First-principles data

When Ni3Al5 intermetallic (P4/mmm) (+1% biaxial strain in the (001) plane) is calculated with DFT (LDA) (remark: doubtful: the k-mesh, or the interpolation on it, may be too coarse), the D(E) averaged from about 0.2 eV below to about 0.2 eV above EF is 0.292 states/eV per atom.
When Mn3AsF12 (Im-3m) is calculated with PBE+U, the total magnetic moment per atom is 0.88 Bohr magnetons per atom.
When GeSiCSn (P3m1) (+1.2% uniaxial strain along [0001]) is calculated with DFT-PBEsol, the average strain perpendicular to the loading direction is -0.151 %.
We ran DFT-PBE on ZnAl2 intermetallic (P-3m1) (-3% biaxial strain in the (0001) plane, other dimensions held) (remark: doubtful: the k-mesh, or the interpolation on it, may be too coarse) and found that its minimum optical phonon frequency ω_min at the Γ point (imaginary modes negative) is 93.35 cm^-1.
As measured, RbCl (Fm-3m) has a band gap of 8.2 eV (rocksalt, 80 K, direct, Γ15(3/2)-Γ1 interband threshold, optical absorption). When rock-salt RbCl (Fm-3m) is calculated with GW (G0W0 from PBE), the theoretical lowest direct bandgap is 7.764 eV.
When ZrHf2N4 (zirconium hafnium nitride) (Pm) is calculated with PET-OMat-S (machine-learned potential), the volume per atom is 16.1 Å^3/atom.
When Ru2CuAl6 intermetallic (C2/m) is calculated with optB86b-vdW (remark: doubtful: it includes the strain energy of another functional's geometry), the E_f is -0.46 eV/atom.
When 2H-CuAlO2 (-3% uniaxial strain along [0001]) is calculated with DFT-PBEsol, the strain energy Es is 16.00 meV/atom.
As measured, Cu2ZnSn(S0.25Se0.75)4 (alloy, kesterite, I-4) has an optical gap of 1.1 eV (film, solar cell absorber, S/(S+Se) ratio by EDS, external quantum efficiency). We ran PBEsol+D3(BJ) on Cu2ZnSnSSe3 (Cm) (+2% biaxial strain in the (001) plane) (remark: doubtful: the gap is so narrow that the bands may be crossed or inverted) and found that its theoretical lowest direct bandgap is 0.035 eV.
We ran DFT-PBEsol on CsMn2P2 (cesium manganese phosphide) (I4/mmm) (+1.6% biaxial strain in the (001) plane, other dimensions held) and found that its average nearest-neighbor distance is 2.531 angstrom, its shortest Mn–neighbor distance in the first coordination shell is 2.258 angstrom and its distance from manganese to the furthest atom in its first coordination sphere is 2.258 angstrom.
When CdSnO3 (cadmium tin oxide) (R32) (+0.8% biaxial strain in the (11-20) plane) is calculated with DFT-PBEsol, the volume per atom is 13.1 Å^3/atom.
When Ga3AsBi2 (P3m1) is calculated with revPBE, the volume per atom is 31.7 Å^3/atom.
We ran DFT (r2SCAN) on a free-standing 2D crystal of GaSe (gallium selenide) (+1.2% biaxial strain in its plane) and found that its E_vac − E_CBM is 3.84 eV.
When epsilon-Ag3Sn (Pmmn) (+1.6% biaxial strain in the (001) plane) is calculated with DFT-PBEsol (remark: doubtful: the k-mesh, or the interpolation on it, may be too coarse), the D(E) averaged from about 0.2 eV below to about 0.2 eV above EF is 0.248 states/eV per atom.
When ScIn2GaO6 (scandium indium gallium oxide) (P-6m2) (at 8 GPa) is calculated with HSEsol, the theoretical lowest direct bandgap is 3.616 eV.
When Co3NiSi8 (cobalt nickel silicide) (C2/m) is calculated with DFT-PBEsol, the volume per atom is 12.6 Å^3/atom.